crystal; space group; case; theory; remark; result
ZnIn2S2Se2; P1; P substituting for S (site 2 of 2), 1 in 10; PBEsol; -; energy of substitution 2.05 eV
Sc2HfSiO7; Cm; neutral Hf vacancy, 44-atom cell; BLYP; -; "total spin moment ms of the cell 4 μ_B; largest local magnetic moment (spin contribution) 0.690 μ_B"
C4Hf2NbTi; P2/m; neutral point defect V(Hf) (site 2 of 2), 32-atom supercell; SCAN+rVV10; -; N(E) within ~0.4 eV of EF 0.232 states/eV per atom
AlB5N6; C2; (100) surface, 7.9 Å film; PBEsol; -; IP 6.82 eV
stannite Cu2CdSiTe4; I-42m; Ta substituting for Cd, 20% Ta; r2SCAN+D3(BJ); -; "total spin moment ms of the cell 0.999 μ_B; largest local magnetic moment (spin contribution) 0.642 μ_B"
CaCl6CsMn(100); C2; film 3.5 angstroms in thickness; PBEsol+SOC; -; IP 6.87 eV
Ni4Pd(001); C2/m; film 10.6 angstroms in thickness; PBEsol; -; magnetic moment per atom 0.61 μB per atom
O6Ta2Zn; C2/m; -; EV93; doubtful; electron effective mass 0.98 m₀
Al5Co2Ni3; C2/m; -; r²SCAN; -; E_f -0.60 eV atom⁻¹
CoCu4S7Si2; C2; -; LDA; not the ground state; calculated Eg 0.00 eV
MoN2Ta(11-20); P-6m2; film 4.3 angstroms in thickness; HSE06; doubtful: it includes the strain energy of another functional's geometry; surface energy 2.77 J/m^2
AlO3Pb; Pm-3m; -; r²SCAN; -; "Poisson's ratio (Hill) 0.318; vL (polycrystal) 5.325 km s⁻¹; transverse sound velocity vt of the polycrystalline aggregate 2.752 km s⁻¹; Debye characteristic temperature from elastic data 416.0 K"